Task: estimate the optPBE-vdW result for AgCu2SnSe4 [I-42m].
Answer: average DOS within approximately ±0.4 eV of the Fermi level 0.524 states/eV per atom

Q: What does MS-B86bl give for tetragonal RuPt4Pd intermetallic [P4/mmm] (remark: doubtful: it includes the strain energy of another functional's geometry)?
A: The E_form is -0.03 eV per atom.

Q: What does HSE06 give for the (11-20) surface of rhombohedral MgCd4S2Te3 [R3m] (4.4 Å thick)?
A: The conduction band minimum below the vacuum level is 3.19 eV.

Q: What does LDA give for an atomically thin sheet of trigonal GeP [P-3m1] (4 ML)?
A: The vacuum work function is 4.62 eV.

Q: What does r2SCAN give for a neutral nickel antisite on the palladium site (NiPd) in cubic Pd2NiZn intermetallic [Fm-3m] (32-atom cell, μ_i = μ_i(pure element)) (remark: doubtful: the cells may be in different spin or electronic states, so their differences needn't come from the stated change)?
A: The E_f is 0.47 eV.

Q: What does vdW-DF-cx give for Pd4Te [Fdd2] (remark: doubtful: it includes the strain energy of another functional's geometry)?
A: The E_form is -0.14 eV per atom.

Q: What does PET-OMat-S (machine-learned potential) give for monoclinic Pb4CdSeSTe3 [Cm]?
A: The speed of sound (shear waves, polycrystal) is 1.378 km/s and the Debye temperature from elastic constants is 145.7 K.

Q: What does vdW-DF3-opt2 give for the (10-10) surface of hexagonal BaTlSb (barium thallium antimonide) [P6_3mc] (12.6 Å thick)?
A: The conduction band minimum below the vacuum level is 3.14 eV.